{"formula": "gaseous Ru(CO)2(N2)", "case": "name: dicarbonyl(dinitrogen)ruthenium", "xc": "ωB97M-V//ωB97X-D3(BJ)", "fraction of the relaxed anion's excess-electron orbital outside the occupied free-atom shells [%]": 12, "√⟨r²⟩ of the excess-electron orbital at the anion's equilibrium structure [Å]": 2.1}